{"compound": "Ti at the Σ3 (111)[1-10] symmetric tilt grain boundary (coherent twin) in fcc Al", "system": "substituting for Al, 1.21 solute atoms per nm²", "method": "DFT-r2SCAN", "remark": "the solute's site lies off the boundary plane", "minimum Ti-Al distance [Å]": 2.81, "solute-induced expansion normal to the boundary (relative to the clean boundary) [Å]": 0.00}